- cadmium telluride CdTe (F-43m), substitutional Sn on the Cd site at the Te-core 30° Shockley partial, dislocation with b = 1/6⟨112⟩ and u = ⟨110⟩ on the (111) slip plane, lowest-energy core found, one defect per 18.5 Å of dislocation: DFT (r2SCAN) d_NN(Sn), bulk, q = +1 2.94 Å, Löwdin atomic charge on Sn in the bulk (q = +1) 0.29 e, local magnetic moment of Sn in the bulk host, charge state +1 (Hirshfeld partitioning) 0.13 Bohr magnetons